DFT results

DFT (PBE) gives Cd3ZnS2Se2 (space group Pm) a reciprocal of the direction-averaged inverse hole effective mass of 0.271 m₀.
DFT (PBEsol) gives SnPbZrRuO6 (space group R3m) ((1,1) superlattice) a magnetic moment of 0.20 μB/atom.
WC predicts that lithium tetraselenophosphate (space group I-42m) has a computed electronic band gap of 1.80 eV.
DFT (PBEsol) gives Co2Pt2CuNi (space group Pmn2_1) ((2,2) superlattice) a density ρ of 14.21 g/cm³, an average distance from each atom to its closest neighbor of 2.539 angstrom, a length of lattice vector a of 2.638 angstrom, a unit-cell edge length b of 7.194 angstrom, a cell parameter along the c axis of 7.762 angstrom and a mean bond length at the Ni site for 12-fold coordination of 2.580 angstrom.
DFT (PBEsol) gives TiWSeS (space group P3m1) a DOS within ~0.4 eV of E_F of 0.671 states/eV per atom.
DFT (PBEsol) gives PdCuSnBi (space group P3m1) an enthalpy of formation of -0.21 eV per atom.
PET-OMat-S (machine-learned potential) predicts that AlGaN2 (space group P3m1) (4 + 4 superlattice) has a mean atomic volume of 11.2 A^3/atom.
PBE+D3(BJ) gives MgCdZn2S3Te (space group Pmm2) ((1,1) superlattice) a reciprocal of the direction-averaged inverse hole effective mass of 0.524 m₀.
DFT (PBEsol) predicts that CoPd (space group R-3m) ((1,1) superlattice) has a computed electronic band gap of 0.00 eV. Measurements on Pd0.5Co0.5 (alloy) find a band gap of 0 eV (metallic, no gap).
PBE+D3(BJ) predicts that SbAsSSeI2 (space group P21) (2 + 2 superlattice) has an enthalpy of formation of -0.42 eV per atom.
PBEsol+D3(BJ) gives AlSbO3 (space group Pm-3m) an enthalpy of formation of -2.08 eV per atom.
DFT (PBEsol) gives a nanosheet of silicon ditelluride (bilayer, 180° twist, Te on top of Si) a computed electronic band gap of 0.00 eV.